* an antiparallel bilayer of HfSe2 sliding from AbC AcB to AbC BaC stacking, under a vertical pressure of 2 GPa, sites lettered from the bottom, anions in capitals: rev-vdW-DF2 (remark: the same calculation in r2SCAN+rVV10 missed its lab check; sensitive to the choice of valence shells) width of a shear domain wall (Frenkel-Kontorova model) 3.20 nm
* a bilayer of WSSe (Se-W-S from the bottom) on WSSe (S-W-Se from the bottom) sliding from AbA BcB to AbA CaC stacking, sites lettered from the bottom, anions in capitals: rev-vdW-DF2 (remark: the same calculation in r2SCAN+rVV10 missed its lab check; sensitive to the choice of valence shells) width of a shear domain wall (Frenkel-Kontorova model) 4.35 nm
* a parallel bilayer of BN sliding from Ab Bc to Ab Ca stacking, at -4% biaxial strain, sites lettered from the bottom, anions in capitals: rev-vdW-DF2 (remark: the same calculation in r2SCAN+rVV10 missed its lab check; sensitive to the choice of valence shells) width of a shear domain wall (Frenkel-Kontorova model) 7.33 nm
* an antiparallel bilayer of ZrSe2 sliding from AbC AcB to AbC BaC stacking, under a vertical pressure of 4 GPa, sites lettered from the bottom, anions in capitals: DFT-LDA (remark: the same calculation in r2SCAN+rVV10 missed its lab check) width of a shear domain wall (Frenkel-Kontorova model) 2.66 nm
* an antiparallel bilayer of SnSe2 sliding from AbC AcB to AbC BaC stacking, sites lettered from the bottom, anions in capitals: optB86b-vdW (remark: the same calculation in r2SCAN+rVV10 missed its lab check; sensitive to the choice of valence shells) width of a shear domain wall (Frenkel-Kontorova model) 3.03 nm
* α-In2Se3 homobilayer (both tetrahedrally coordinated sides at the interface) switching from AcBbA BcCaB to AcBbA CaAbC by interlayer sliding, 0.5 GPa pressure applied perpendicular to the layers, first letter is the lowest site, anion sites in capitals: optB86b-vdW (remark: the same calculation in r2SCAN+rVV10 missed its lab check; a layer's own planes slip at some shifts, so it may keep its form only by symmetry; sensitive to the choice of valence shells) width of a shear domain wall (Frenkel-Kontorova model) 3.01 nm
* anti-aligned bilayer SnS2 under interlayer sliding (initial stacking AbC AcB, final stacking AbC BaC), strain: +4% biaxial, stacking order: bottom → top, anions: uppercase: r2SCAN+rVV10 (remark: this method missed its lab check) width of a shear domain wall (Frenkel-Kontorova model) 3.12 nm
* an antiparallel bilayer of HfS2 sliding from AbC AcB to AbC BaC stacking, at -4% biaxial strain, sites lettered from the bottom, anions in capitals: rev-vdW-DF2 (remark: the same calculation in r2SCAN+rVV10 missed its lab check; sensitive to the choice of valence shells) width of a shear domain wall (Frenkel-Kontorova model) 4.91 nm